| formula | system | functional | remark | change in standard Gibbs free energy at 25 °C [kJ/mol] |
|---|---|---|---|---|
| aqueous conversion of [Ta(HCO3)(OH)4(H2O)] (distorted octahedral, singlet, ligand bound by 1 O, protonated at O) to [Ta(CO3)(OH)3(H2O)] (octahedral, singlet, ligand bound by 2 O) | balanced by liquid water; ligand, in any protonation state: carbonate | r²SCAN-D4/SMD//B3LYP-D4 with no outer waters | not checked against measurements | -3.5 |